{"compound": "MnSnSbO6", "space_group": "C2/c", "method": "r2SCAN+U", "Sb-site Vzz [×10²¹ V/m²]": 8.72, "electric field gradient asymmetry η at the antimony nucleus": 0.31, "Sb NQCC (absolute value) [MHz]": 114, "Sb NQR frequency ν_NQR (highest line) [MHz]": 33.7}